SiO₂ (amorphous, surface OH: 4.1 nm⁻²), band of the umbrella of CH3 bonded to N (mixed with the antisymmetric deformation of CH3 bonded to N; 4 modes per cell) at the reacting site before the step O-H* + O-Hf(NEtMe)3* → (O)2Hf(NEtMe)2* + HNEtMe (earlier: Hf(NEtMe)4 binds at O-H and loses NEtMe as HNEtMe), 1.5 nm² cell
functional: rev-vdW-DF2
remark: such values missed their lab check in r2SCAN+rVV10; one small patch, and a learned potential made the glass
harmonic vibrational frequency (intensity-weighted average): 1406 1/cm

bare monoclinic HfO2(-111), band of the C-H stretch of CH3 bonded to N (mixed with the symmetric C-H stretch of CH3 bonded to Si; the 2nd highest in wavenumber of 3 such; one mode per cell) at the reacting site after the step SiMe3(NMe2) → SiMe3* + NMe2*, 1.3 nm² cell
functional: r2SCAN+rVV10
remark: such values missed their lab check in r2SCAN+rVV10; the product may have lower forms
wave number (harmonic): 3003 1/cm
anharmonicity-corrected wavenumber (Morse model): 2873 1/cm
harmonic wavenumber ν̃ of the deuterated analogue (D instead of H): 2190 1/cm

otherwise unpassivated Si(001)-2×1 surface, band of the Ge-H stretch of GeH bonded to three Si (one mode per cell) at the reacting site before the step H* + H* → H2(g) (at neighbouring atoms of two dimers in one row (Si-H and Ge-H)), 2.4 nm² cell
functional: PBEsol
wave number (harmonic): 2023 1/cm

β-phase Si₃N₄ (0001) surface with areal densities of 6.0 NH₂/nm² and 6.0 NH/nm², band of the antisymmetric N-H stretch of hydrogen-bonded NH2 bonded to two Si (one mode per cell) at the reacting site after the step N-MoCl4* + NH3 → N-MoCl3(NH2)* + HCl (earlier: MoCl5 binds at N-H and loses Cl as HCl; one surface proton had also moved), 1.5 nm² cell
functional: r2SCAN+rVV10
remark: such values missed their lab check in r2SCAN+rVV10; the product may have lower forms
wave number (harmonic): 2921 1/cm
harmonic wavenumber ν̃ of the deuterated analogue (D instead of H): 2137 1/cm

hydroxyl-covered α-Al₂O₃(0001) with terminal OH at 5.1/nm² and bridge-bonded OH at 5.1/nm², band of the bend of OH bonded to three Al (the lower in wavenumber of 2 such; 7 modes per cell), 1.4 nm² cell
functional: rev-vdW-DF2
remark: such values missed their lab check in r2SCAN+rVV10
harmonic vibrational frequency (intensity-weighted average): 661 1/cm

H–Ge(100)(2×1) with one Ge–H bond per dimer atom, band of the antisymmetric C-H stretch of CH3 bonded to N (the higher in wavenumber of 2 such; 3 modes per cell) at the reacting site after the step Ge-H* + Hf(NMe2)4 → Ge-Hf(NMe2)3* + HNMe2, 1.3 nm² cell
functional: PBEsol
remark: the product may have lower forms
harmonic vibrational frequency (intensity-weighted average): 3012 1/cm